Simulation summary

C2CuN2Se2 (C2/m, No. 12) by PET-OMat-S (machine-learned potential) (remark: doubtful: it includes the strain energy of another functional's geometry) → enthalpy of formation 0.39 eV per atom
GdHO (R-3m, No. 166) by PBEsol → enthalpy of formation -2.31 eV per atom
SnAu2InBi (P3m1) by HSE06 → enthalpy of formation -0.01 eV per atom
GeO2 (C2/m, No. 12) by r²SCAN → enthalpy of formation -1.70 eV per atom; vs measured: GeO2 (amorphous): formation enthalpy -128.4 kcal/mol, or -1.856 eV/atom (298 K)
Se3Sn5Te4Zn2 (Imm2, No. 44) by PET-OMAD-S (machine-learned potential) → enthalpy of formation -0.30 eV per atom
Te4TiW (Cmm2, No. 35) by vdW-DF (remark: doubtful: it includes the strain energy of another functional's geometry) → enthalpy of formation -0.17 eV per atom
AgAlLiS4Tl (I-4, No. 82) by PET-OMat-S (machine-learned potential) → enthalpy of formation -0.72 eV per atom
Bi2Sb4SeTe8 (P3m1, No. 156) by r2SCAN+D4 (remark: doubtful: it includes the strain energy of another functional's geometry) → enthalpy of formation -0.18 eV per atom
MgSe3Sn2 (C2/c, No. 15) by MACE-MPA-0 (machine-learned potential) → enthalpy of formation -0.66 eV per atom
GePdPtSi (Pm, No. 6) by rSCAN (remark: doubtful: it includes the strain energy of another functional's geometry) → enthalpy of formation -0.51 eV per atom
CV (P63/mmc, No. 194), optimized from the NiAs prototype by PET-MAD-S 1.6 (machine-learned potential) → enthalpy of formation -0.39 eV per atom; vs measured: CV (cubic face-centered, Fm-3m): formation enthalpy -24.1 kcal/mol
TiCo5 (F-43m) by optB86b-vdW (remark: doubtful) → enthalpy of formation -0.11 eV per atom
ordered ZrS0.25Se1.5Te0.25 (P3m1, No. 156) by r2SCAN+SOC (remark: doubtful: it includes the strain energy of another functional's geometry) → enthalpy of formation -1.54 eV per atom
RuPd4NiSi3 (Amm2) by PBEsol → enthalpy of formation -0.63 eV per atom
ordered MgPt2Al0.5Ga1.5 (C2, No. 5) by PET-OMAD-S (machine-learned potential) → enthalpy of formation -0.70 eV per atom
CsAuF6 (R-3) by PBEsol → enthalpy of formation -1.48 eV per atom
FeHfIr6 (Fm-3m, No. 225) by MS1 (remark: not the ground state; doubtful: it includes the strain energy of another functional's geometry) → enthalpy of formation -0.35 eV per atom
Br4InNa2Tl (P-1, No. 2) by PET-MAD-S 1.6 (machine-learned potential) → enthalpy of formation -1.39 eV per atom
As2CrSe6 (R3, No. 146) by r2SCAN+rVV10 → enthalpy of formation -0.15 eV per atom
Al6Cu2NiPt (P3m1, No. 156) by r²SCAN → enthalpy of formation -0.56 eV per atom
KLiO4W (I-4, No. 82) by HSE06 → enthalpy of formation -2.20 eV per atom
Ag3Ga2S6Tl (I-4, No. 82) by LDA (remark: doubtful: it includes the strain energy of another functional's geometry) → enthalpy of formation -0.47 eV per atom
ordered ScZr0.5Ti0.5Co2 (P4/mmm, No. 123) by MACE-MPA-0 (machine-learned potential) → enthalpy of formation -0.34 eV per atom
D022 Al3Ti by HSE06 → enthalpy of formation -0.45 eV per atom; vs measured: formation enthalpy -146.4 kJ/mol, or -0.3793 eV/atom (DO22, 298 K)